Crystal & Space group & Case & Functional & Calculated E$_{g}$ [eV] & experimental value \\
\hline
MgHgS2 & P4/mmm & - & HSEsol & 0.00 & - \\
ordered WS$_{1.5}$Se$_{0.5}$ & Cm & - & GFN1-xTB (tight binding) & 1.64 & - \\
PTaO$_{4}$ & Cmmm & under uniaxial strain of +3% in the [010] direction & LDA (VWN) & 0.00 & - \\
MgSiN2 & R3m & +1.5% biaxial strain in the (0001) plane & DFT-PBE & 1.29 & unstrained MgSiN2 (Pna21): band gap 5.6 eV (X-ray emission and absorption) \\
cesium scandium molybdenum oxide (CsScMo$_{2}$O$_{8}$) & P$\bar{3}$m1 & +1% [1$\bar{1}$00] uniaxial strain, lateral dimensions fixed & HSEsol & 5.06 & - \\
magnesium indium oxide (Mg$_{2}$In$_{2}$O$_{5}$) & P6$_{3}$/mmc & - & PBE0@PBE & 3.65 & - \\
calcium tin cadmium oxide (CaSn$_{2}$CdO$_{4}$) & Pm & P = 3 GPa & HSE06@PBE & 1.31 & - \\
Cd$_{2}$SnGeO$_{6}$ & R3 & (0001) biaxial strain, ε = +1.6% & HSE06@PBE & 2.40 & - \\